Relaxed structures from a DFT study of interstitial As at the perfect screw dislocation in Si (Fd-3m)

They can include metastable forms and reference structures, such as a clean host or a free molecule. Learned potentials proposed many of the starting structures, and made any amorphous part.

The defect in the dipole's cell (AsSi576, charge +1), relaxed in r2SCAN:
577
Lattice="20.3435 -18.8596 1.9249 19.8426 18.8596 -1.9245 0 0 15.3992" pbc="T T T"
Si 28.89 9.81 -0.96
Si 13.285 8.968 -0.698
Si 26.658 9.063 -0.743
Si 13.277 6.611 -0.629
Si 15.505 9.772 -0.556
Si 24.413 13.013 -0.583
Si 17.763 5.874 -0.467
Si 24.444 5.917 -0.54
Si 19.98 6.681 -0.457
Si 19.975 9.039 -0.501
Si 22.196 9.842 -0.544
Si 15.506 12.131 -0.525
Si 22.192 12.203 -0.491
Si 17.724 12.934 -0.449
Si 17.788 3.519 -0.323
Si 17.705 15.29 -0.316
Si 19.915 16.106 -0.295
Si 13.564 -0.453 0.046
Si 26.727 -0.366 0.039
Si 32.483 0.343 -0.023
Si 15.727 0.361 -0.03
Si 39.06 0.387 0.003
Si 19.851 18.459 -0.047
Si 5.598 0.444 0.08
Si 24.653 -3.495 0.395
Si 13.5 -2.813 0.362
Si 5.487 2.789 0.36
Si 34.531 3.476 0.398
Si 26.872 -2.688 0.547
Si 32.31 2.669 0.533
Si 11.315 -3.703 0.643
Si 7.717 3.513 0.61
Si 11.305 -6.024 0.718
Si 28.784 0.526 0.692
Si 7.71 5.887 0.706
Si 29.155 -6.668 0.847
Si 30.008 6.662 0.842
Si 29.146 -9.031 0.924
Si 30.017 9.023 0.918
Si 9.053 -6.689 1.041
Si 9.929 9.013 0.972
Si 9.925 6.65 1.053
Si 31.384 -5.943 1.201
Si 27.763 3.659 1.213
Si 27.759 5.987 1.161
Si 12.169 9.741 1.199
Si 25.544 9.855 1.224
Si 31.386 -3.584 1.293
Si 12.202 2.678 1.349
Si 14.41 5.84 1.338
Si 25.544 12.218 1.291
Si 6.765 -2.662 1.375
Si 16.631 6.641 1.435
Si 23.323 6.703 1.393
Si 16.629 8.998 1.382
Si 23.319 9.064 1.363
Si 18.849 9.803 1.425
Si 14.39 12.904 1.396
Si 4.547 -3.482 1.495
Si 33.602 -2.808 1.54
Si 25.573 2.787 1.53
Si 14.422 3.482 1.49
Si 21.103 5.904 1.473
Si 18.843 12.16 1.468
Si 21.06 12.967 1.457
Si 10.284 -0.55 1.604
Si 18.911 2.736 1.633
Si 21.122 3.546 1.608
Si 21.035 15.323 1.6
Si 33.563 -0.46 1.872
Si 23.335 -0.377 1.923
Si 2.197 0.42 1.904
Si 12.401 0.353 1.883
Si 18.972 0.384 1.901
Si 25.504 0.425 1.852
Si 35.76 0.359 1.937
Si 16.77 -0.432 1.952
Si 6.68 -0.337 2.026
Si 19.159 -16.119 2.182
Si 21.369 -15.304 2.204
Si 21.281 -3.536 2.21
Si 16.828 -2.787 2.187
Si 21.349 -12.947 2.337
Si 19.09 -6.698 2.342
Si 14.616 -3.59 2.291
Si 23.49 -2.72 2.257
Si 35.668 2.706 2.269
Si 4.362 3.578 2.287
Si 16.883 -12.218 2.378
Si 23.567 -12.143 2.412
Si 16.876 -9.859 2.428
Si 23.569 -9.783 2.444
Si 19.097 -9.055 2.386
Si 14.628 -5.947 2.423
Si 21.307 -5.892 2.354
Si 14.66 -13.021 2.469
Si 25.797 -6.619 2.516
Si 10.153 -2.774 2.512
Si 12.41 -9.096 2.622
Si 25.788 -8.976 2.582
Si 12.414 -6.746 2.63
Si 28.046 -3.478 2.582
Si 31.148 3.495 2.571
Si 28.033 -5.85 2.708
Si 8.813 2.869 2.656
Si 31.146 5.859 2.7
Si 8.712 0.563 2.933
Si 28.891 9.83 2.895
Si 7.934 -5.867 3.031
Si 11.06 5.847 3.043
Si 32.525 -6.774 3.118
Si 28.731 0.621 3.069
Si 28.887 2.936 3.118
Si 26.651 6.736 3.131
Si 26.655 9.088 3.129
Si 7.946 -3.497 3.153
Si 30.261 -2.767 3.202
Si 11.06 3.481 3.186
Si 13.288 6.618 3.23
Si 13.29 8.974 3.162
Si 24.435 5.934 3.317
Si 19.972 9.033 3.348
Si 15.511 9.771 3.295
Si 22.193 9.837 3.304
Si 15.511 12.127 3.327
Si 24.41 13.002 3.256
Si 24.445 3.575 3.442
Si 17.756 5.868 3.382
Si 19.975 6.674 3.391
Si 22.189 12.197 3.356
Si 17.727 12.935 3.403
Si 34.726 -3.598 3.454
Si 3.399 -2.715 3.476
Si 15.562 2.698 3.473
Si 17.777 3.511 3.524
Si 17.709 15.291 3.538
Si 36.937 -2.789 3.554
Si 22.234 2.772 3.556
Si 19.917 16.107 3.56
Si 3.247 -0.374 3.818
Si 36.912 -0.435 3.807
Si 26.697 -0.332 3.789
Si 15.599 0.355 3.832
Si 22.259 0.42 3.822
Si 39.107 0.386 3.846
Si 19.86 18.458 3.834
Si 13.376 -0.459 3.931
Si 20.079 -0.402 3.851
Si 5.41 0.439 3.895
Si 32.519 0.366 3.868
Si 22.496 -16.09 4.104
Si 18.039 -15.342 4.143
Si 17.948 -3.569 4.127
Si 20.156 -2.754 4.105
Si 24.637 -3.482 4.243
Si 13.488 -2.804 4.21
Si 30.409 -0.559 4.161
Si 5.474 2.799 4.212
Si 18.011 -12.984 4.282
Si 24.689 -12.927 4.339
Si 20.23 -12.177 4.272
Si 20.223 -9.818 4.313
Si 15.753 -6.725 4.335
Si 22.44 -6.654 4.302
Si 17.971 -5.925 4.261
Si 34.529 3.49 4.252
Si 13.537 -12.24 4.439
Si 15.756 -9.083 4.369
Si 22.444 -9.014 4.356
Si 24.661 -5.846 4.399
Si 26.856 -2.665 4.371
Si 32.308 2.69 4.391
Si 26.91 -12.145 4.51
Si 13.537 -9.886 4.503
Si 26.913 -9.79 4.522
Si 11.257 -3.527 4.458
Si 7.658 3.687 4.496
Si 11.265 -5.902 4.554
Si 7.67 6.006 4.57
Si 29.153 -6.683 4.691
Si 30.014 6.665 4.69
Si 29.142 -9.042 4.767
Si 9.933 9.025 4.82
Si 30.018 9.026 4.764
Si 9.049 -6.667 4.899
Si 9.922 6.667 4.897
Si 31.407 -6.024 5.013
Si 27.775 5.957 5.026
Si 31.414 -3.701 5.074
Si 27.77 3.61 5.107
Si 12.169 9.757 5.058
Si 25.528 9.88 5.079
Si 25.53 12.232 5.149
Si 6.774 -2.694 5.196
Si 12.213 2.648 5.228
Si 14.411 5.827 5.195
Si 23.312 6.712 5.248
Si 16.63 8.996 5.235
Si 23.312 9.07 5.216
Si 14.393 12.905 5.244
Si 4.553 -3.5 5.334
Si 14.432 3.465 5.35
Si 21.095 5.909 5.326
Si 16.632 6.637 5.289
Si 18.852 9.802 5.276
Si 18.849 12.161 5.319
Si 21.067 12.971 5.307
Si 33.601 -2.812 5.376
Si 25.561 2.804 5.374
Si 21.046 15.329 5.45
Si 8.69 0.535 5.454
Si 18.904 2.738 5.483
Si 21.113 3.553 5.462
Si 33.667 -0.451 5.706
Si 6.572 -0.369 5.731
Si 18.961 0.385 5.734
Si 25.582 0.451 5.681
Si 16.774 -0.433 5.759
Si 23.39 -0.367 5.762
Si 2.214 0.418 5.806
Si 35.836 0.36 5.773
Si 12.297 0.323 5.88
Si 19.172 -16.122 6.031
Si 16.822 -2.784 6.03
Si 21.381 -15.311 6.052
Si 14.613 -3.592 6.137
Si 21.283 -3.528 6.063
Si 23.493 -2.711 6.113
Si 35.68 2.702 6.11
Si 4.361 3.578 6.143
Si 21.356 -12.954 6.186
Si 16.885 -12.21 6.23
Si 19.099 -9.05 6.239
Si 19.092 -6.692 6.195
Si 21.31 -5.885 6.206
Si 14.664 -13.012 6.327
Si 23.574 -12.152 6.262
Si 16.878 -9.852 6.28
Si 23.567 -9.794 6.293
Si 14.63 -5.947 6.265
Si 12.407 -9.085 6.446
Si 25.792 -9.011 6.426
Si 12.407 -6.728 6.433
Si 25.788 -6.649 6.36
Si 28.008 -3.505 6.404
Si 8.821 2.758 6.364
Si 31.129 3.488 6.425
Si 28.013 -5.871 6.548
Si 10.163 -2.882 6.504
Si 30.385 -0.597 6.631
Si 31.136 5.857 6.552
Si 28.889 9.822 6.744
Si 10.264 -0.577 6.783
Si 7.918 -5.86 6.89
Si 30.257 -2.902 6.919
Si 11.043 5.847 6.886
Si 32.522 -6.756 6.982
Si 7.916 -3.495 7.032
Si 28.888 2.829 6.995
Si 11.028 3.479 7.007
Si 26.64 6.757 6.963
Si 13.286 8.968 7.011
Si 26.649 9.099 6.967
Si 13.279 6.611 7.076
Si 15.506 9.771 7.146
Si 24.413 13.013 7.121
Si 17.764 5.875 7.237
Si 24.432 5.94 7.164
Si 19.981 6.682 7.248
Si 19.975 9.04 7.203
Si 22.196 9.845 7.159
Si 15.507 12.13 7.178
Si 22.192 12.205 7.212
Si 34.725 -3.6 7.292
Si 3.419 -2.718 7.321
Si 15.581 2.704 7.334
Si 24.448 3.583 7.301
Si 17.725 12.932 7.251
Si 36.933 -2.787 7.403
Si 22.236 2.774 7.402
Si 17.789 3.52 7.382
Si 17.705 15.289 7.385
Si 19.915 16.105 7.406
Si 32.398 0.315 7.584
Si 13.568 -0.451 7.75
Si 3.379 -0.374 7.684
Si 20.067 -0.398 7.695
Si 26.602 -0.367 7.669
Si 36.904 -0.435 7.672
Si 15.732 0.363 7.676
Si 22.265 0.419 7.657
Si 39.084 0.388 7.703
Si 28.711 0.586 7.724
Si 19.853 18.459 7.661
Si 5.601 0.443 7.782
Si 22.495 -16.087 7.965
Si 18.045 -15.338 7.987
Si 17.942 -3.561 7.976
Si 20.152 -2.75 7.956
Si 18.015 -12.983 8.129
Si 20.232 -12.177 8.118
Si 17.966 -5.919 8.112
Si 24.638 -3.495 8.091
Si 13.502 -2.81 8.063
Si 5.488 2.789 8.062
Si 34.521 3.466 8.087
Si 24.692 -12.925 8.199
Si 20.225 -9.82 8.161
Si 15.752 -9.08 8.22
Si 22.445 -9.016 8.204
Si 15.747 -6.722 8.187
Si 22.439 -6.657 8.151
Si 24.659 -5.856 8.244
Si 26.854 -2.686 8.226
Si 32.299 2.644 8.21
Si 13.526 -12.227 8.288
Si 11.317 -3.699 8.345
Si 7.717 3.515 8.311
Si 26.906 -12.126 8.408
Si 13.524 -9.863 8.35
Si 26.91 -9.775 8.398
Si 11.306 -6.018 8.419
Si 7.711 5.89 8.406
Si 29.151 -6.673 8.537
Si 30.016 6.672 8.545
Si 29.145 -9.035 8.619
Si 30.021 9.03 8.618
Si 9.054 -6.68 8.742
Si 9.928 9.02 8.671
Si 9.926 6.656 8.752
Si 31.384 -5.953 8.858
Si 31.39 -3.602 8.913
Si 27.763 3.693 8.927
Si 27.762 6.012 8.857
Si 12.162 9.766 8.897
Si 25.543 9.86 8.941
Si 14.41 5.843 9.044
Si 25.544 12.223 9.001
Si 6.766 -2.662 9.077
Si 12.202 2.679 9.05
Si 16.631 6.644 9.138
Si 23.321 6.71 9.104
Si 16.628 9.002 9.086
Si 23.318 9.069 9.069
Si 18.848 9.805 9.128
Si 14.384 12.913 9.092
Si 4.548 -3.483 9.199
Si 33.6 -2.814 9.213
Si 25.579 2.797 9.217
Si 14.422 3.485 9.194
Si 21.104 5.906 9.18
Si 18.841 12.162 9.171
Si 21.058 12.968 9.159
Si 10.284 -0.549 9.305
Si 18.917 2.737 9.339
Si 21.128 3.548 9.32
Si 21.032 15.324 9.303
Si 33.54 -0.466 9.495
Si 23.356 -0.366 9.622
Si 2.199 0.418 9.609
Si 12.401 0.355 9.585
Si 18.98 0.386 9.617
Si 25.532 0.439 9.574
Si 35.745 0.355 9.593
Si 16.777 -0.43 9.661
Si 6.68 -0.336 9.729
Si 19.164 -16.119 9.883
Si 21.373 -15.303 9.904
Si 21.286 -3.53 9.91
Si 16.83 -2.785 9.891
Si 21.35 -12.946 10.038
Si 19.093 -6.695 10.043
Si 14.618 -3.588 9.993
Si 23.494 -2.71 9.96
Si 35.659 2.7 9.96
Si 4.362 3.579 9.987
Si 16.88 -12.221 10.077
Si 23.567 -12.143 10.113
Si 16.876 -9.86 10.128
Si 23.568 -9.784 10.145
Si 19.097 -9.055 10.087
Si 14.631 -5.944 10.124
Si 21.311 -5.888 10.055
Si 28.817 0.575 10.101
Si 14.656 -13.028 10.165
Si 25.792 -6.622 10.212
Si 10.154 -2.772 10.213
Si 31.155 3.478 10.246
Si 12.414 -9.091 10.323
Si 25.786 -8.979 10.281
Si 12.416 -6.742 10.331
Si 28.029 -3.492 10.261
Si 28.025 -5.861 10.401
Si 8.812 2.871 10.356
Si 31.15 5.843 10.396
Si 8.712 0.565 10.633
Si 28.894 9.824 10.6
Si 7.935 -5.865 10.735
Si 28.925 2.819 10.741
Si 11.059 5.852 10.743
Si 32.51 -6.74 10.815
Si 30.267 -2.852 10.805
Si 26.667 6.712 10.85
Si 26.663 9.072 10.838
Si 7.947 -3.495 10.855
Si 11.059 3.485 10.885
Si 13.283 6.632 10.929
Si 13.281 8.994 10.862
Si 24.445 5.929 11.019
Si 19.971 9.034 11.05
Si 15.505 9.78 10.996
Si 22.192 9.838 11.008
Si 15.501 12.138 11.027
Si 24.408 13.003 10.962
Si 34.713 -3.589 11.145
Si 17.756 5.869 11.084
Si 19.975 6.676 11.094
Si 22.188 12.198 11.059
Si 17.72 12.94 11.103
Si 36.925 -2.785 11.248
Si 3.397 -2.716 11.179
Si 30.437 -0.564 11.238
Si 15.563 2.698 11.173
Si 17.778 3.511 11.227
Si 24.473 3.571 11.152
Si 17.697 15.298 11.237
Si 22.258 2.769 11.26
Si 19.908 16.109 11.26
Si 26.907 -0.309 11.424
Si 3.246 -0.374 11.523
Si 36.872 -0.432 11.495
Si 15.599 0.355 11.535
Si 22.307 0.417 11.542
Si 32.524 0.364 11.503
Si 39.08 0.384 11.543
Si 19.84 18.46 11.532
Si 13.375 -0.459 11.632
Si 20.114 -0.398 11.561
Si 5.409 0.44 11.598
Si 22.496 -16.089 11.805
Si 18.032 -15.345 11.838
Si 17.955 -3.567 11.829
Si 20.166 -2.752 11.809
Si 24.671 -3.46 11.933
Si 13.488 -2.804 11.912
Si 5.474 2.8 11.913
Si 34.513 3.478 11.946
Si 18.008 -12.986 11.981
Si 24.69 -12.925 12.039
Si 20.228 -12.176 11.972
Si 20.225 -9.816 12.013
Si 15.756 -6.726 12.035
Si 22.451 -6.644 12.003
Si 17.974 -5.923 11.962
Si 13.537 -12.245 12.136
Si 15.757 -9.084 12.069
Si 22.448 -9.008 12.056
Si 24.674 -5.831 12.099
Si 26.899 -2.638 12.07
Si 32.288 2.674 12.083
Si 26.912 -12.141 12.211
Si 13.539 -9.891 12.202
Si 26.915 -9.783 12.222
Si 11.257 -3.528 12.159
Si 7.658 3.689 12.196
Si 11.266 -5.903 12.256
Si 7.671 6.01 12.271
Si 29.15 -6.67 12.393
Si 30.018 6.636 12.392
Si 29.144 -9.032 12.467
Si 9.931 9.033 12.521
Si 30.019 9.003 12.464
Si 9.051 -6.67 12.601
Si 9.922 6.673 12.596
Si 31.392 -5.971 12.715
Si 27.804 5.853 12.718
Si 31.394 -3.632 12.778
Si 27.848 3.465 12.826
Si 12.16 9.783 12.759
Si 25.533 9.869 12.781
Si 25.532 12.225 12.849
Si 6.773 -2.693 12.897
Si 12.211 2.648 12.926
Si 14.408 5.83 12.89
Si 23.319 6.703 12.949
Si 16.627 8.999 12.933
Si 23.316 9.063 12.916
Si 14.384 12.917 12.948
Si 4.552 -3.498 13.037
Si 14.429 3.467 13.046
Si 21.1 5.906 13.025
Si 16.629 6.639 12.987
Si 18.848 9.805 12.975
Si 18.845 12.164 13.016
Si 21.064 12.972 13.007
Si 33.594 -2.805 13.075
As 29.248 0.159 13.096
Si 25.604 2.772 13.072
Si 21.042 15.331 13.147
Si 8.69 0.535 13.153
Si 18.91 2.736 13.181
Si 21.122 3.548 13.16
Si 33.597 -0.453 13.402
Si 6.572 -0.368 13.432
Si 18.969 0.382 13.432
Si 25.731 0.424 13.36
Si 16.779 -0.435 13.457
Si 23.489 -0.361 13.471
Si 2.201 0.418 13.505
Si 35.783 0.355 13.468
Si 12.294 0.323 13.578
Si 19.163 -16.123 13.729
Si 16.823 -2.787 13.729
Si 21.375 -15.312 13.75
Si 14.613 -3.595 13.836
Si 21.302 -3.523 13.763
Si 23.52 -2.709 13.81
Si 35.666 2.7 13.808
Si 4.358 3.578 13.842
Si 21.354 -12.954 13.885
Si 16.879 -12.216 13.929
Si 19.099 -9.05 13.939
Si 19.097 -6.691 13.895
Si 21.317 -5.882 13.906
Si 14.657 -13.022 14.025
Si 23.573 -12.15 13.962
Si 16.877 -9.856 13.98
Si 23.57 -9.791 13.993
Si 14.629 -5.952 13.964
Si 12.405 -9.096 14.146
Si 25.795 -9.004 14.126
Si 12.406 -6.737 14.133
Si 25.796 -6.639 14.061
Si 28.02 -3.486 14.112
Si 8.82 2.758 14.064
Si 31.117 3.438 14.132
Si 10.162 -2.883 14.203
Si 28.021 -5.854 14.256
Si 31.126 5.819 14.26
Si 10.262 -0.577 14.482
Si 7.918 -5.863 14.59
Si 11.041 5.847 14.584
Si 26.66 6.71 14.643
Si 32.505 -6.719 14.69
Si 7.915 -3.497 14.732
Si 30.264 -2.907 14.685
Si 11.028 3.479 14.706
Si 28.939 2.624 14.767
Si 34.712 -3.587 15.001
Si 3.415 -2.715 15.02
Si 30.402 -0.621 14.962
Si 15.579 2.703 15.028
Si 24.463 3.556 14.991
Si 36.922 -2.783 15.107
Si 22.246 2.766 15.098
Si 22.288 0.41 15.338
Si 3.375 -0.371 15.38
Si 20.081 -0.401 15.387
Si 36.869 -0.431 15.373
Si 22.49 -16.087 15.664
Si 18.035 -15.343 15.686
Si 17.945 -3.564 15.673
Si 20.158 -2.754 15.651
Si 18.011 -12.986 15.828
Si 20.229 -12.179 15.817
Si 17.964 -5.923 15.81
Si 24.691 -12.924 15.898
Si 20.224 -9.821 15.861
Si 15.747 -9.088 15.919
Si 22.445 -9.016 15.903
Si 15.744 -6.727 15.886
Si 22.443 -6.658 15.852
Si 24.664 -5.854 15.947
Si 13.516 -12.247 15.99
Si 13.519 -9.877 16.05
Si 26.905 -12.124 16.108
Si 26.911 -9.772 16.098
